Simulation summary

According to r2SCAN+rVV10 on rev-vdW-DF2 geometries, an ordered monolayer of the phosphonic acid C11H25O3P (R-PO(OH)2 → RPO3H* + ½ H2, R = undecyl) on pristine (111) facet of Ni (remark: not checked against measurements; a small difference, which magnifies errors) has a differential reaction energy per molecule from 3.21 to 3.85 molecules/nm² (negative = favorable) of -2.6 eV and a differential reaction energy per molecule from 3.85 to 4.81 molecules/nm² (negative = favorable) of -3.0 eV.

At the r2SCAN ΔSCF level, a metal with a share of the trapped electrons at an O vacancy holding one H (charge -1; with two electrons trapped on metals) in amorphous multicomponent oxide with In, Ga and Zn cations in a mole ratio of 1:3:6 (remark: not checked against measurements; a learned potential made the glass; without the cell's charged background, about 0.2 eV higher per unit of positive charge; some sites may ionize in a larger cell; some sites aren't minima in HSE06; some sites include a lasting rearrangement of the glass; most sites are probably less stable than at charge +1) shows a Ga 2p XPS binding-energy shift from the element's average in the defect-free film (mean over 23 Ga-occupied sites) of -0.56 eV, a minimum Ga 2p core-level binding-energy shift over 23 Ga sites (relative to the Ga mean in the defect-free film) of -1.01 eV and a XPS binding-energy shift of Ga 2p from the gallium average in the defect-free film (highest value among 23 sites where the probed atom is Ga) of -0.13 eV.

According to HSE06 ΔSCF on r2SCAN+rVV10 geometries, a surface Hf atom (bonded to 6 O, and to N of the adsorbate; 1.0 Å below the adsorbate-free surface's top heavy atom; one of 2 alike) beside intact adsorbed SiH(NMe2)3 on clean (-111) face of HfO2 in the monoclinic phase (areal coverage of 0.76 per square nanometer) (remark: its lab check passed, but had no case like this; its calibration, in a metal, may not carry over; less sure for a transition metal in a compound) has an E_B(Hf 4f7/2) (adsorbate-free surface E_vac = 0, calibrated to one experimental line) of 21.60 eV.

According to LAK on r2SCAN geometries, an O atom (bonded to 3 In; 3.47 Å from the defect) at an O vacancy (charge 0; the missing O was bonded to 2 In and 1 Ga; nearest metals In at 1.9 Å, In at 2.1 Å, Ga at 2.2 Å, In at 3.6 Å and In at 3.6 Å) in amorphous In-Ga oxide (In:Ga = 2:1) (remark: such values missed their lab check; a learned potential made the glass; it may ionize in a larger cell) has a NQCC C_Q for ¹⁷O of 3.76 MHz.

According to HSE06, the Fe_Ga-Ge_Ga complex in monoclinic Ga2O3 (charge 0, spin 2, on the Ga site with 4 O at a mean 1.84 Å and the Ga site with 6 O at a mean 2.00 Å, about C1 symmetry, nucleus: Ga with 4 O at 1.81 to 1.86 Å, 3.36 Å from the atom with the most spin) (remark: the isotropic part lacks core polarization) has an isotropic hyperfine parameter a(⁶⁹Ga) of 9.49 MHz and an axial hyperfine coupling constant b of ⁶⁹Ga (with A∥ = a + 2b) of 0.63 MHz.

At the r2SCAN level, the O_As-O_As complex in cubic AlAs (charge +2, C2v symmetry, local vibrational mode: the 10th highest of 10 found about its light atoms, in a phonon gap) (remark: its lab check passed, but had no case like this; further local modes may be missing) shows a ¹⁶O → ¹⁸O isotope shift of the harmonic frequency (both defect O atoms substituted) of -1.7 cm⁻¹.

According to HSE06, the Ir_Sn defect in cassiterite (SnO2) (charge +2, spin 1/2, about D2h symmetry, nucleus: Sn with 6 O at 2.05 to 2.08 Å, 5.87 Å from the atom with the most spin, mean of 4 alike) has a ∫(ρ↑ − ρ↓) dV over the atom's Voronoi cell of 0.000 electrons.

According to PBEsol, a 4-atom tin cluster supported on monolayer PtSe2 in the 1T phase (best structure from the search, no reaction with the substrate) (remark: the same calculation in r2SCAN+rVV10 missed its lab check) has an energy gain per atom on clustering of isolated adatoms (positive if clustering is favorable) of 0.85 eV, a dissociation energy for loss of one atom as an isolated adatom of 1.34 eV and an E_frag (2 + 2 atoms, fragments adsorbed) of 1.84 eV.